First-principles data

## CsLuCl4 (space group P2/c)
r2SCAN+rVV10 results
magnetic moment per atom: 0.00 μB per atom

## NiMn2Cr2O8 (space group C2/m)
DFT (r2SCAN) results
remark: the magnetic order is undecided
magnetic moment per atom: 0.77 μB per atom

## EuIr4B4 (space group P42/n)
DFT (PBE) results
magnetic moment per atom: 0.73 μB per atom

## GaVO3 (space group R-3)
r2SCAN+rVV10 results
magnetic moment per atom: 0.00 μB per atom

## Si5P4H10 (space group P1)
DFT (r2SCAN) results
magnetic moment per atom: 0.00 μB per atom

## Li3CaF5 (space group Immm)
DFT (r2SCAN) results
magnetic moment per atom: 0.00 μB per atom

## LiBe(CO3)F (space group R3)
hybrid DFT (HSE06) results
magnetic moment per atom: 0.00 μB per atom

## Tm2Tc2O7 (space group Fd-3m)
DFT (r2SCAN) results
remark: 4f moments left out
magnetic moment per atom: 0.00 μB per atom

## CaMg9O10 (space group Cmmm)
DFT (r2SCAN) results
magnetic moment per atom: 0.00 μB per atom

## hafnia (HfO2) (space group Pca2_1)
r2SCANh results
magnetic moment per atom: 0.00 μB per atom

## Y2SiIBr (space group P3m1)
r2SCAN+rVV10 results
magnetic moment per atom: 0.00 μB per atom

## BaMnIrO6 (space group P312)
r2SCAN+U results
magnetic moment per atom: 0.00 μB per atom

## LaZnIn (space group P63/mmc)
DFT (r2SCAN) results
magnetic moment per atom: 0.00 μB per atom

## KTaN2 (space group I-42d)
DFT (r2SCAN) results
magnetic moment per atom: 0.00 μB per atom

## Sr2HfZrO6 (space group I4/m)
DFT (PBE) results
magnetic moment per atom: 0.00 μB per atom

## K2PdSe2 (space group Immm)
hybrid DFT (HSE06) results
magnetic moment per atom: 0.00 μB per atom

## Sb4Te3 (space group R-3m)
DFT (PBE) results
magnetic moment per atom: 0.00 μB per atom

## potassium hexachlorotantalate(V) (KTaCl6) (space group C2/c)
r2SCAN+rVV10 results
magnetic moment per atom: 0.00 μB per atom

## Na3Co2S2Cl3 (space group I4/mmm)
r2SCAN+rVV10 results
remark: the magnetic order is undecided
magnetic moment per atom: 0.14 μB per atom

## CaAl2F8 (space group C222)
hybrid DFT (HSE06) results
magnetic moment per atom: 0.00 μB per atom

## CsPd3TlPb4 (space group Pmmm)
DFT (r2SCAN) results
magnetic moment per atom: 0.00 μB per atom

## Cs2MgAs2 (space group Ibam)
r2SCAN+rVV10 results
magnetic moment per atom: 0.00 μB per atom

## Ba2Be3O5 (space group P-3c1)
DFT (r2SCAN) results
magnetic moment per atom: 0.00 μB per atom

## CeOs3IrB4 (space group P2)
DFT (PBE) results
magnetic moment per atom: 0.02 μB per atom